DFT results

Compound	Space group	System	Method	Result
Nb<sub>2</sub>Pt	#129	-	TPSS	electronic DOS in a window of about ±0.2 eV centered on the Fermi energy 0.820 states/eV per atom
PtRhCuAl	#131	-	DFT-HSE06	electronic DOS in a window of about ±0.2 eV centered on the Fermi energy 0.262 states/eV per atom
Mg5Ti3	I4/mmm	-	DFT-HSE06	electronic DOS in a window of about ±0.2 eV centered on the Fermi energy 0.804 states/eV per atom
A15 V<sub>3</sub>Ir	-	+0.75% shear strain between [001] and [110]	DFT-PBEsol	electronic DOS in a window of about ±0.2 eV centered on the Fermi energy 0.660 states/eV per atom; E<sub>strain</sub> 0.255 meV per atom; shear component of the stress tensor 0.823 GPa
TiNbC<sub>2</sub>	#25	-	LDA (VWN)	electronic DOS in a window of about ±0.2 eV centered on the Fermi energy 0.844 states/eV per atom; ⟨v<sub>F</sub>⟩ 2.632 10⁵ m/s
In<sub>2</sub>Al<sub>2</sub>N<sub>3</sub>Sb	#8	-	r2SCAN+SOC	electronic DOS in a window of about ±0.2 eV centered on the Fermi energy 0.164 states/eV per atom
Co<sub>4</sub>FeRu<sub>3</sub>	#229	-	SCAN+rVV10	electronic DOS in a window of about ±0.2 eV centered on the Fermi energy 1.014 states/eV per atom; DOS spin polarization near E<sub>F</sub> -10.44 %; max. atomic spin moment m<sub>s</sub> 3.221 Bohr magnetons
Pt3Ga	Pm-3m	on the lattice of Pt3Sn	SCAN	electronic DOS in a window of about ±0.2 eV centered on the Fermi energy 0.578 states/eV per atom; ⟨v<sub>F</sub>⟩ 3.490 10⁵ m/s
VCr<sub>3</sub>	#71	-	revTPSS	electronic DOS in a window of about ±0.2 eV centered on the Fermi energy 0.541 states/eV per atom; ⟨v<sub>F</sub>⟩ 5.277 10⁵ m/s
La<sub>2</sub>Rh<sub>2</sub>Ag	#10	+2.4% biaxial strain in the (001) plane	HSE12s	electronic DOS in a window of about ±0.2 eV centered on the Fermi energy 0.487 states/eV per atom
Sc<sub>2</sub>CH<sub>2</sub>	#164	+0.5% biaxial strain in the (0001) plane	DFT-r2SCAN	electronic DOS in a window of about ±0.2 eV centered on the Fermi energy 0.115 states/eV per atom; E<sub>strain</sub> 0.500 meV per atom; avg. in-plane stress (+ = tension) 1.449 GPa
Na5Ge2	R-3m	-	DFT (LDA)	electronic DOS in a window of about ±0.2 eV centered on the Fermi energy 0.239 states/eV per atom